{"compound": "Pd2Ag7", "space_group": "P-62m", "system": "neutral Pd-on-Ag antisite (13-fold site), 27-atom cell, Ag-rich", "method": "PET-OMat-S (machine-learned potential)", "ΔE_f [eV]": 0.01}
{"compound": "cubic ordered RuGe0.5Si0.5", "space_group": "Fm-3m, no. 225", "system": "neutral Ge antisite on the Ru site, vs. pure elements, 32 atoms/cell", "method": "MACE-MPA-0 (machine-learned potential)", "ΔE_f [eV]": 3.63}
{"compound": "tetragonal Ti4Mo3Al9", "space_group": "P4/mmm, no. 123", "system": "neutral vacant Ti site (site 2 of 3), vs. pure elements, 32 atoms/cell", "method": "DFT-HSE06", "remark": "doubtful: it includes the strain energy of another functional's geometry", "ΔE_f [eV]": 1.58}
{"compound": "tetragonal CaMg14Zr", "space_group": "P4/mmm, no. 123", "system": "neutral vacant Mg site (site 2 of 5), vs. pure elements, 32 atoms/cell", "method": "MACE-MPA-0 (machine-learned potential)", "ΔE_f [eV]": 0.84}